Within r²SCAN + one-dimensional multiphonon theory with HSE06 coupling, Zr on Y's site in cubic Y2O3 (space group Ia-3) (on the Y site with 6 O neighbours at a mean 2.28 Å, net spin 0 μB at charge +1 and 1 μB at charge 0, in a metastable form at charge +1) (remark: from an extrapolated curve; such values missed their lab check badly, and real capture can be far faster) is found to have an electron trapping cross-section at 300 K, direct multiphonon mechanism, trap charge +1 before capture of 1.1e-14 cm².